Computed values

tetragonal Zn3Se2Cl2 [P-4m2, no. 115] | HSE | volume per atom 26 A^3/atom
orthorhombic Li3ScTiV3Co5Ge5 [Imm2, no. 44] | r2SCAN+rVV10 | volume per atom 13 A^3/atom
rhombohedral SnGe2N4 [R-3m, no. 166] | HSE06+D3 | volume per atom 11 A^3/atom
tetragonal CsAg4GaSnAs4Se12 [I-4, no. 82] | r2SCAN+rVV10 | volume per atom 28 A^3/atom
tetragonal Ta3In5Pb2Bi5 [P4/nmm, no. 129] | GGA-PBEsol | volume per atom 28 A^3/atom
Cd4SiAs4 [P21], no spin | r2SCAN+rVV10 | volume per atom 24 A^3/atom
orthorhombic TlAl2As3 [Cmc21, no. 36] | r2SCAN+rVV10 | volume per atom 25 A^3/atom
Lu2HfS5 [C2/m] | r2SCAN+rVV10 | volume per atom 24 A^3/atom